Q: What does r2SCAN+SOC give for K incorporated on the Sr sublattice in BaSr4Ca4 (space group I4/mmm) (1 in every 12 substituted)?
A: The mean density of states in a window of roughly ±0.4 eV centred on EF is 1.195 states/eV per atom.

Task: estimate the r2SCAN+SOC result for PdBiTe (space group P213).
Answer: mean density of states in a window of roughly ±0.4 eV centred on EF 0.452 states/eV per atom

Task: estimate the r2SCAN meta-GGA result for a neutral vacancy on the Rh sublattice in RhAuCu4 (space group F-43m) (24-atom supercell).
Answer: mean density of states in a window of roughly ±0.4 eV centred on EF 0.418 states/eV per atom

Q: What does r2SCAN meta-GGA give for Cu incorporated on the Zn sublattice (3-fold site) in Ca3RhZn3 (space group P-1) (1 in every 12 substituted)?
A: The mean density of states in a window of roughly ±0.4 eV centred on EF is 0.567 states/eV per atom.

Task: estimate the HSE06 hybrid DFT result for a neutral Rh-on-Si antisite in LaRhPdSi2 (space group I-4m2) (25-atom cell).
Answer: mean density of states in a window of roughly ±0.4 eV centred on EF 0.514 states/eV per atom

Task: estimate the HISS result for Mg2YIn3 (space group C2/m).
Answer: mean density of states in a window of roughly ±0.4 eV centred on EF 0.327 states/eV per atom

Task: estimate the DFT (PBEsol) result for Ru2Rh2Co3 (space group Cm).
Answer: mean density of states in a window of roughly ±0.4 eV centred on EF 1.247 states/eV per atom, spin polarisation near the Fermi level -22.53 % and highest spin moment of any atom 1.805 Bohr magnetons

Task: estimate the HSE06 hybrid DFT result for a neutral O vacancy (site 2 of 2) in NaBaTa2O6 (space group Cmmm) (30-atom cell).
Answer: mean density of states in a window of roughly ±0.4 eV centred on EF 0.186 states/eV per atom

Q: What does r2SCAN meta-GGA give for a neutral vacancy on the Sn sublattice in MgLaSn (space group I4/mmm) (30-atom supercell)?
A: The mean density of states in a window of roughly ±0.4 eV centred on EF is 0.528 states/eV per atom.

Q: What does r2SCAN meta-GGA give for Sn incorporated on the Ga sublattice (site 2 of 3) in La2CuGa4Al3 (space group C222) (1 in every 12 substituted)?
A: The mean density of states in a window of roughly ±0.4 eV centred on EF is 0.301 states/eV per atom.

Q: What does MGGAC give for Te incorporated on the Se sublattice in cobalt(II) selenide (space group P-3m1) (1 in every 18 substituted)?
A: The mean density of states in a window of roughly ±0.4 eV centred on EF is 0.950 states/eV per atom.

Task: estimate the r2SCAN+SOC result for Se substituting for S (site 4 of 8) in Ta2NbWS8 (space group P3m1) (1 in 32) (remark: doubtful: the cells may differ in a second way, such as a distortion that only some of them made, so their differences needn't come from the stated change).
Answer: mean density of states in a window of roughly ±0.4 eV centred on EF 0.454 states/eV per atom

Task: estimate the BEEF-vdW result for UCoGa (space group P-62m).
Answer: mean density of states in a window of roughly ±0.4 eV centred on EF 1.397 states/eV per atom, spin polarisation near the Fermi level 47.44 % and highest spin moment of any atom 1.652 Bohr magnetons

Task: estimate the DFT-LDA result for AgGa2Se4 (space group P-42m).
Answer: mean density of states in a window of roughly ±0.4 eV centred on EF 0.426 states/eV per atom

Q: What does DFT-LDA give for CoAsS (space group Pmn21)?
A: The mean density of states in a window of roughly ±0.4 eV centred on EF is 0.175 states/eV per atom.

Task: estimate the BEEF-vdW result for Pt2CuAl (space group P4/mmm).
Answer: mean density of states in a window of roughly ±0.4 eV centred on EF 0.210 states/eV per atom

Task: estimate the HSEsol result for a neutral Mo-on-Ga antisite (10-fold site) in Sc2MoGa5 (space group I4mm) (32-atom cell).
Answer: mean density of states in a window of roughly ±0.4 eV centred on EF 0.287 states/eV per atom

Q: What does DFT (PBEsol) give for a neutral vacancy on the Pd sublattice in PdZn5 (space group P-62m) (36-atom supercell)?
A: The mean density of states in a window of roughly ±0.4 eV centred on EF is 0.258 states/eV per atom.

Task: estimate the r2SCAN+SOC result for Ga incorporated on the Al sublattice (10-fold site) in LaAl (space group Cmcm) (1 in every 16 substituted).
Answer: mean density of states in a window of roughly ±0.4 eV centred on EF 0.617 states/eV per atom

Q: What does SOGGA give for a neutral Cu-on-Au antisite in AuCu7 (space group Fm-3m) (32-atom cell)?
A: The mean density of states in a window of roughly ±0.4 eV centred on EF is 0.322 states/eV per atom.

Task: estimate the DFT (PBEsol) result for Ni substituting for Fe in D019 Fe3Ge (space group P63/mmc) (1 in 18).
Answer: mean density of states in a window of roughly ±0.4 eV centred on EF 0.872 states/eV per atom, spin polarisation near the Fermi level -25.20 %, M_tot per cell 35.13 Bohr magnetons and highest spin moment of any atom 2.149 Bohr magnetons

Task: estimate the HSE06 hybrid DFT result for a neutral Zn-on-Mo antisite in Mo2Zn9Al3 (space group P-3m1) (42-atom cell) (remark: doubtful: the average over energy may be far from the value at the Fermi level itself, and can even change the other way).
Answer: mean density of states in a window of roughly ±0.4 eV centred on EF 0.194 states/eV per atom

Q: What does BEEF-vdW give for a neutral vacancy on the Ni sublattice in MoNiB2 (space group P21/m) (32-atom supercell)?
A: The mean density of states in a window of roughly ±0.4 eV centred on EF is 0.322 states/eV per atom.

Q: What does SOGGA11 give for Pt incorporated on the Rh sublattice in RhSi2 (space group C2/m) (1 in every 12 substituted) (remark: doubtful)?
A: The mean density of states in a window of roughly ±0.4 eV centred on EF is 0.247 states/eV per atom.

Q: What does HISS give for CaCu2O3 (space group Pmmn)?
A: The mean density of states in a window of roughly ±0.4 eV centred on EF is 0.180 states/eV per atom.

Q: What does HSE06 hybrid DFT give for Sc3CoAl3Sn2 (space group P31m)?
A: The mean density of states in a window of roughly ±0.4 eV centred on EF is 0.299 states/eV per atom.

Task: estimate the HISS result for a neutral Pd interstitial in YPt2Pd (space group P4/mmm) (32-atom cell).
Answer: mean density of states in a window of roughly ±0.4 eV centred on EF 0.321 states/eV per atom

Task: estimate the DFT-LDA result for neutral Ag on the Sn site in Ag2SnSb (space group P21/m) (32-atom supercell).
Answer: mean density of states in a window of roughly ±0.4 eV centred on EF 0.371 states/eV per atom

Q: What does DFT-LDA give for Cs incorporated on the Ba sublattice in BaMgAg2In (space group I-4m2) (1 in every 5 substituted)?
A: The mean density of states in a window of roughly ±0.4 eV centred on EF is 0.553 states/eV per atom.

Q: What does r2SCAN+SOC give for neutral Ti on the Nb site in TiHf2NbC4 (space group R3m) (32-atom supercell)?
A: The mean density of states in a window of roughly ±0.4 eV centred on EF is 0.201 states/eV per atom.

Task: estimate the r2SCAN meta-GGA result for a neutral Nb-on-Zr antisite in ZrTiNbN3 (space group C2/c) (36-atom cell).
Answer: mean density of states in a window of roughly ±0.4 eV centred on EF 0.396 states/eV per atom

Task: estimate the r2SCAN meta-GGA result for Fe incorporated on the Mn sublattice in ScMnPt2 (space group P4/mmm) (1 in every 8 substituted).
Answer: mean density of states in a window of roughly ±0.4 eV centred on EF 0.328 states/eV per atom, spin polarisation near the Fermi level -61.45 %, M_tot per cell 30.4 Bohr magnetons and highest spin moment of any atom 4.087 Bohr magnetons